Ag12GaSn3 (P4/mmm) | r2SCAN | DOS(E_F) 0.29 per eV per atom